Computed values

Crystal	Symmetry	Case	Theory	Calculated smallest direct gap [eV]
ordered MoS0.5Te1.5	Imm2, No. 44	+0.5% biaxial strain parallel to (010)	optB88-vdW	0.334